DFT results

- (101) face of alpha-cristobalite SiO2 carrying 4.9 hydroxyls per square nanometre as single silanols, surface O atom (bonded to H and Si, and to Hf of the adsorbate; level with the adsorbate-free surface's top heavy atom) beside the adsorbed product of the step O-Hf(OMe)3* + H2S → O-Hf(OMe)2(SH)* + MeOH (earlier: Hf(OMe)4 monomer binds at O-H and loses OMe as MeOH), areal coverage of 0.61 per square nanometer: r2SCAN+rVV10 (remark: the product may have lower forms) interatomic distance between bonded O and H atoms 0.97 Å, interatomic distance between bonded O and Si atoms 1.67 Å, O(surface)-Hf(adsorbate) bond distance 2.41 Å
- amorphous Al2O3 with 7.2 OH per nm², surface O atom (bonded to H and 2 Al, and to Zr of the adsorbate; donating an H bond to O; 1.3 Å below the adsorbate-free surface's top heavy atom) beside intact adsorbed ZrCl4, coverage 0.90 per nm²: r2SCAN+rVV10 (remark: one small patch, and a learned potential made the glass; the surface is metastable, as it has a lower form; a bond of the surface opens) interatomic distance between bonded O and H atoms 1.00 Å, smallest bond length d(O–Al) 1.87 Å, d_max(O–Al) 1.92 Å, O(surface)-Zr(adsorbate) bond distance 2.37 Å, H-bond distance between its own H and the accepting O atom 1.74 Å